Calculated properties

compound, system, method, remark, result
regular Si-N bond near the interface of Si2N2O on Si(001), "2.2 Å into the amorphous Si2N2O from interface 1, total charge 0, reaction: Si-N + H2 → Si-H + H-N", HISS, one path at one site in one model; not checked against measurements, "energy of the initial state with respect to the neutral site plus free H2 0.74 eV; E_TS relative to neutral site + H2(g) 1.64 eV; FS energy referenced to the separated reactants, neutral site and gas-phase H2 -0.29 eV"
Co segregated to the Σ11 (113)[1-10] symmetric tilt GB in face-centred cubic Rh, 1.19 at/nm² of solute, RPBE, the same calculation in r2SCAN missed its lab check, "min. E_seg, E(most stable segregation site) − E(most stable site in bulk Rh) -0.08 eV"
"Ru(0001), with a quarter layer of O in hcp hollows (2×2)", "C atom (in C7H9Ru; bonded to 3 C and Ru) of the adsorbed product of the step Ru(EtCp)2 → Ru(EtCp)* + EtCp*, coverage 0.99 per nm²", r²SCAN+rVV10, the product may have lower forms, smallest bonded C–C distance 1.43 Å; upper end of the C–C bond-length range 1.50 Å; interatomic distance between bonded C and Ru atoms 2.19 Å; vertical distance above the highest heavy atom of the adsorbate-free surface 3.0 Å
otherwise Br-covered Si(001)-2×1, "reaction Si2H6(g) → SiH3* + SiH3* (dissociative adsorption) at the two atoms of one dimer (bare Si and bare Si), 2.36 nm² cell", rev-vdW-DF2//r²SCAN+rVV10, r2SCAN+rVV10 missed its lab check on barriers, "activation energy from the adsorbed state 0.74 eV; saddle-point energy relative to the separated reactants 0.16 eV; reverse activation energy 2.46 eV; overall reaction barrier, maximum energy rise from any state to a subsequent state 0.74 eV"
hydrogen-covered (000-1) surface of 4H-SiC, "neutral O atom on C's site, slab area 0.98 nm² per cell", HSE06-D3(BJ)//r²SCAN+rVV10, "r2SCAN+rVV10 missed its lab check; a state is metallic, and so sensitive to the k-mesh; includes a rearrangement of the surface; its electronic state is in doubt", "segregation energy from the fifth atomic layer to the top atomic layer, with that site's H gone to the gas as ½ H2 (negative if favourable) -1.29 eV"
bare W(110), "reaction C3H9Si* + H2O → C3H10OSi + H* at a full inhibitor layer of chlorotrimethylsilane (bound by SiMe3Cl → SiC3H9* + Cl*; 2.0 per nm²), 1.48 nm² cell, gas at 10 Pa", transition-state theory on optB88-vdW//r²SCAN+rVV10, r2SCAN+rVV10 missed its lab check on layers' densities and losses; a higher saddle may lie on the way; includes a rearrangement of the surface; with estimated vibrations, Arrhenius E_a of the reaction from the adsorbed state at 250 °C 0.61 eV; log10 of the rate constant from the adsorbed state in s⁻¹ at 250 °C 6.9
inward diffusive transport of F at the mixed Al–Rh termination of RhAl(110), "1.3 F atoms/nm², from its most stable site on the surface to that 2.15 to 4.3 Å deep", BEEF-vdW on rescaled rev-vdW-DF2 geometries, "not checked against measurements; has an imaginary mode, so a lower structure may lie near", overall electronic energy barrier (w/o ZPVE) 4.98 eV
"In-Ga-Zn oxide (amorphous, 1:3:2 metal atomic ratio)", "O atom (bonded to 1 In and 2 Ga at 1.82 to 2.16 Å), melt-quench model no. 1, without defects", r²SCAN with semicore states, such values missed their lab check; a learned potential made the glass, ¹⁷O quadrupolar coupling constant C_Q 3.98 MHz
NF3 on the unpassivated (111) face of bixbyite-phase In2O3, "coverage 0.56 per nm², reacted: split into NO (with O from the surface, on O) and 3 × F (on In), 3 F-N bonds opened", ωB97M-V//r²SCAN+rVV10, not checked against measurements; other products may be lower, energy change on reactive adsorption of the gas-phase molecule (negative if exothermic) -6.53 eV
low-density a-InGaZnO4 model with ρ = 5.24 g·cm⁻³, "O atom (of a hydroxyl; neighbours In at 2.13 Å (which has 5 O), In at 2.19 Å (6 O); H at 0.987 Å; 0.99 Å from the defect) at interstitial H (charge +1; as a hydroxyl; nearest metals In at 2.6 Å, In at 2.6 Å, In at 2.9 Å, Ga at 3.1 Å and In at 3.1 Å)", r²SCAN, such values missed their lab check; a learned potential made the glass, ¹⁷O quadrupolar coupling constant C_Q 6.65 MHz; quadrupolar asymmetry parameter η_Q 0.57
fragmentation of surface-bound SiCl3N(C(CH3)(NCH(CH3)2))(CH(CH3)2) into surface-bound SiCl2N(C(CH3)(NCH(CH3)2))(CH(CH3)2) and one Cl adatom on silicon-terminated CoSi2(111), -, harmonic transition-state theory on rev-vdW-DF2, this method missed its lab check on barriers, log10 of the reverse reaction rate per site in s⁻¹ at unit coverages and 300 °C -9.1; log10 of the reactive sticking coefficient at 300 °C -12.6
"In-Ga-Zn oxide (amorphous, 4:1:1 metal atomic ratio)", "O atom (bonded to 3 In; 2.99 Å from the defect) at an O vacancy holding one H (charge -1; as H on metal; the missing O was bonded to 2 In and 1 Ga; nearest metals In at 1.7 Å, In at 1.8 Å, In at 2.1 Å, In at 3.0 Å and In at 3.6 Å)", LAK on r²SCAN geometries, "such values missed their lab check; a learned potential made the glass; it may ionize in a larger cell; metals trap two of the electrons, and in HSE06 such forms are almost never as stable as charge +1", ¹⁷O quadrupolar coupling constant C_Q 5.17 MHz